DFT results

When the band of the Hf-O stretch of OH bonded to Hf (the higher in wavenumber of 2 such; one mode per cell) at the reacting site after the step Hf-O-H* + SiCl4 → Hf-O-SiCl3* + HCl (earlier: HfCl4 binds at O-H and loses Cl as HCl, then H2O replaces the grafted group's Cl with OH, releasing HCl (three times)) on SiO<sub>2</sub>(101) (α-cristobalite, 4.9 single silanols/nm²) (1.6 nm² cell) is calculated with PBEsol (remark: not checked against measurements; a dipole slope is far from the other methods'; the product may have lower forms), the integrated IR absorption intensity per cell, polarised along the surface normal is 3.2 km/mol.

When HNMe2 adsorbed on Si(111), with one H on each top Si atom (coverage 0.87 per nm², intact) is calculated with ωB97M-V//r2SCAN+rVV10 (remark: not checked against measurements), the binding energy to the surface (negative if bound) is -0.33 eV.

When the reaction O-H* + HfCl4 → O-HfCl3* + HCl at a full inhibitor layer of bis(dimethylamino)dimethylsilane (bound by SiMe2(NMe2)2 + H* → SiC4H12N* + C2H7N; 1.7 per nm²) on amorphous HfO<sub>2</sub> film surface with an areal OH density of 6.7/nm² (1.19 nm² cell, gas at 10 Pa) is calculated with transition-state theory on r2SCAN+rVV10 (remark: not checked against measurements; one patch of a glass that a learned potential made; other bonds change too; with estimated vibrations), the common logarithm of the net per-site reaction rate in s⁻¹ at 150 °C, competition from other reactions ignored is -4.2, the common logarithm of the net per-site reaction rate in s⁻¹ at 250 °C, competition from other reactions ignored is -0.9 and the common logarithm of the net per-site reaction rate in s⁻¹ at 350 °C, competition from other reactions ignored is 1.3.

When Al on La's site in hexagonal La2O3 [P-3m1] (charge -1, spin 1/2, about Cs symmetry, nucleus: O with 4 La at 2.32 to 2.43 Å, 2.43 Å from the atom with the most spin, mean of 2 alike) is calculated with HSE06 (remark: the cell is far too small for this state), the ¹⁷O A-tensor eigenvalue of smallest magnitude is 1.73 MHz, the ¹⁷O principal hyperfine coupling constant (middle by magnitude) is 1.91 MHz, the largest-magnitude principal value of the ¹⁷O hyperfine tensor is -9.86 MHz and the core-polarization contribution to the ¹⁷O isotropic hyperfine coupling constant is 2.70 MHz.